Calculated properties

## AgCl (10-10) surface [P63mc, #186], 14.5 Å thin film
DFT-PBEsol results
conduction band minimum below the vacuum level: 4.97 eV
experimental value: AgCl (Fm-3m): electron affinity 3 eV

## GaSe, sheet
DFT (LDA) results
conduction band minimum below the vacuum level: 4.19 eV

## GaSeTeTl [P3m1, #156], two-dimensional (2D) nanosheet, number of layers: 2
DFT-HSE06 results
remark: doubtful
conduction band minimum below the vacuum level: 4.78 eV

## Li2MgO4Zr (100) surface [I-4m2, #119], 10.5 Å thin film
DFT-HSE06 results
conduction band minimum below the vacuum level: 1.46 eV